Mg1 O3 Si1 (space group C2/m), Cl atom occupying an O lattice site (site 2 of 3), 1 of 18 replaced; WC (remark: doubtful: it includes the strain energy of another functional's geometry); energy of substitution 5.82 eV
CdI2-type HfS$_{2}$, Te atom occupying a S lattice site, 1 of 18 replaced; SCAN (remark: doubtful: it includes the strain energy of another functional's geometry); energy of substitution 1.54 eV
Cd3 S1 Se2 (space group P$\bar{3}$m1), In atom occupying a Cd lattice site (next to 6 Se), 1 of 12 replaced; SCAN (remark: doubtful: it includes the strain energy of another functional's geometry); energy of substitution -0.15 eV
Ca6 N1 Pb2 Se1 (space group Fm$\bar{3}$m), S atom occupying a Se lattice site, 1 of 4 replaced; SevenNet-0 (machine-learned potential); energy of substitution -0.71 eV
diamond cubic Si (space group Fd$\bar{3}$m), substitutional N dopant, 1 of 54 replaced; SevenNet-l3i5 (machine-learned potential); energy of substitution 1.54 eV
C2 Si1 Ta1 (space group R3m), B atom occupying a Si lattice site, 1 of 7 replaced; MACE-MPA-0 (machine-learned potential); energy of substitution 1.97 eV
Bi1 Sb3 Se3 Te3 (space group Cm), As atom occupying a Se lattice site (next to 3 Sb), 1 of 9 replaced; PBE+D3(BJ); energy of substitution 0.87 eV
Se1 Te1 Zr1 (space group P$\bar{3}$m1), N atom occupying a Se lattice site, 1 of 8 replaced; MACE-MPA-0 (machine-learned potential) (remark: doubtful: it includes the strain energy of another functional's geometry); energy of substitution 0.31 eV
Li2 Nb1 O6 Ta1 (space group R3), Cd atom occupying a Li lattice site (site 2 of 2), 1 of 8 replaced; GGA-PBE; energy of substitution 3.88 eV
GeSi7 (space group Amm2), As substituting for Ge, 1 in 4; GGA-PBEsol (remark: doubtful); energy of substitution 0.26 eV
Cu2O (space group Pn-3m), N substituting for O, 1 in 8; GGA-PBEsol; energy of substitution 2.34 eV
Al1 Ga1 O3 (space group P$\bar{1}$), In atom occupying an Al lattice site, 1 of 6 replaced; PW91 (remark: doubtful: it includes the strain energy of another functional's geometry); energy of substitution 4.43 eV